Calculated properties

Q: What does GGA-PBEsol give for a selenium dopant on a tellurium site in Sc2AsTe (R-3m) (sublattice concentration 1/7)?
A: The DOS within ~0.4 eV of E_F is 0.433 states/eV per atom.

Q: What does r²SCAN give for a (10-10)-oriented surface of YSc3Ni4 (R-3m) (t_film = 6.4 Å)?
A: The DOS within ~0.2 eV of E_F is 0.776 states/eV per atom.

Task: estimate the DFT-LDA result for a cadmium dopant on an aluminum site (site 2 of 3) in ScGa3Al3N7 (Cm) (sublattice concentration 1/9) (remark: doubtful: it includes the strain energy of another functional's geometry).
Answer: energy of substitution 5.80 eV

Task: estimate the r²SCAN+D3(BJ) result for a neutral vacancy on the gold sublattice (4-fold site) in CaAu2GaAl (P4/nmm) (30-site supercell).
Answer: DOS within ~0.4 eV of E_F 0.409 states/eV per atom